First-principles data

ordered In0.75Al0.25As0.5Sb0.5 in Pmm2 was studied in PBEsol (remark: without LO-TO splitting), where its ω_max(Γ) equals 318 cm⁻¹.
ordered Hf0.5Ti0.5MoO5 in P-1 (with the lattice vectors of HfZrMo2O10) was studied in r2SCAN, where its calculated bandgap equals 2.50 eV.
Within MACE-MPA-0 (machine-learned potential), Sn3PtNi12 in P4/mmm is found to have a single-crystal elastic constant C44 of 104.5 GPa, a ν_VRH of 0.302, a polycrystalline longitudinal sound velocity of 5.276 km/s, a v_t (polycrystal) of 2.807 km/s and a Θ_D (elastic) of 399.9 K.
Within r2SCAN, Cr3FeCo4 in I4/mmm (+3% equibiaxial strain in (001), other strain components zero) (remark: doubtful) is found to have a mean density of states in a window of roughly ±0.4 eV centred on E_F of 0.945 states/eV per atom and a largest local magnetic moment (spin contribution) of 2.965 μ_B.
CuAuSn in I4/mmm (+2% biaxial strain in the (001) plane) was studied in r2SCAN, where its volume per atom equals 18.4 Å³/atom.
Sr2TcO4 in I4/mmm was studied in PBEsol, where its optical reflectivity at a wavelength of 589 nm equals 2.046 %, its real part of the complex refractive index at 589 nm equals 1.321, its optical extinction coefficient at a wavelength of 589 nm equals 0.085, its real part of the complex refractive index at 193 nm equals 2.398 and its optical extinction coefficient at a wavelength of 193 nm equals 0.960.
Gd3RuO7 in Cmcm (-2.25% biaxial strain in the (010) plane, other dimensions held) was studied in PET-OMat-S (machine-learned potential), where its strain energy equals 17.18 meV atom⁻¹ and its mean in-plane stress σ_∥ (positive = tensile) equals -9.561 GPa.
Y2Co4Si3P in P4mm (+2% [110] uniaxial strain) was studied in PBEsol+DMFT, where its largest paramagnetic-state d-shell local moment at long times equals 0.319 μ_B, its largest instantaneous d-shell moment m_inst equals 1.389 μ_B and its quasi-particle mass in units of the bare band mass equals 1.481.